{"compound": "hexagonal Ru", "space_group": "P6_3/mmc, no. 194", "system": "brittle cleavage along a (0001) sheet of Nb solutes occupying Ru lattice sites, 3.95 Nb per nm² or 1 per 4 primitive cells of the plane, neutral cell, cut between atomic planes 2.13 Å apart", "method": "RPBE on rescaled r²SCAN geometries", "remark": "the same calculation in r2SCAN missed its lab check", "change in relaxed work of separation per Nb atom (bulk-to-surface segregation energy, negative if embrittling) [eV]": -0.13, "relative change in relaxed work of separation with respect to the pure crystal [%]": -1.6}